Computed values

Within HSE06 on r²SCAN geometries, Si$_3$Ge in the P-4m2 structure with 2.08% substitution of Si by Zn (7.5×10²⁰ cm⁻³) (ordered alloy, periodic neutral dopants, site beside 2 Si and 2 Ge, undoped r2SCAN lattice, site symmetry mm2, no SOC) (remark: not checked against measurements) is found to have a theoretical energy gap of the pure host crystal of 0.907 eV.
Within LAK on r²SCAN geometries, GaAs:Al (F-43m, N_Al = 6.9×10²⁰ cm⁻³, 3.12% of Ga sites) (periodic neutral impurities, r2SCAN lattice of the undoped host, spin-orbit coupling neglected) (remark: not checked against measurements) is found to have a theoretical energy gap of the pure host crystal of 1.414 eV and a theoretical doped-supercell band gap (filled to empty bands, sampled k-points) of 1.455 eV.